First-principles data

Crystal, System, Theory, Remark, d_min(Mo–Mo) [Å], Shortest d(Mo–Al) [Å], d_min(Al–Al) [Å]
a-Al8Mo3, structure obtained by quenching the liquid, DFT-PBEsol, a learned potential made the glass, 2.38, 2.45, 2.45